First-principles data

strontium calcium manganese oxide (SrCaMn2O6) (Fm-3m); PBE (remark: not the ground state; doubtful); density of states within about 0.2 eV of the Fermi level 0.175 states/eV per atom; spin polarisation near the Fermi level 97.28 %
intermetallic FeAg (R-3m); r2SCAN; net magnetic moment 1.49 μB/atom
Zr3Mo4CrN8 (P3m1), +1.6% uniaxial strain along [0001]; PBEsol (remark: doubtful); mean transverse strain -0.485 %
Zn2Cd2SeSTe2 (P3m1); PBEsol; density 5.548 g/cm³; mean distance to the nearest neighbour 2.492 Å; lattice constant a 4.241 Å; lattice constant c 13.87 Å; mean distance from the Cd site to its 4 nearest neighbours 2.643 Å